Calculated properties

compound; space group; case; functional; result
K₄HgP₂; R-3m, rhombohedral; ε_biax = -0.5% in the (11-20) plane; CHGNet 0.3.0 (machine-learned potential); "energy relative to the unstrained cell 0.121 meV/atom; mean in-plane stress, positive in tension -0.113 GPa"
Pt3AgAu; Cm; Cm order; PET-MAD-S 1.6 (machine-learned potential); formation energy 0.0 eV per atom
CdZn₅Se₄Te₂; P31m, trigonal; ε_biax = +0.8% in the (0001) plane; HSE06 hybrid DFT; strain normal to the (0001) plane -0.476 %
In₂B₃N₃P₂; I-4m2, tetragonal; -; r2SCAN meta-GGA; "reflectance at 589 nm 59.47 %; refractive index at 193 nm 1.474; extinction coefficient at 193 nm 1.610"